Simulation summary

We ran DFT-r2SCAN on LaCa2SbO6 (Pc) and found that its NLO coefficient d_powder is 1.66 pm/V, its maximum SHG coefficient d for parallel pump and harmonic polarizations is 2.31 pm/V and its nonlinear optical Miller delta δM is 0.075 pm/V.
We ran DFT-r2SCAN on BaF3 (Pmmn) (remark: without LO-TO splitting) and found that its ω_max(Γ) is 451 cm^-1.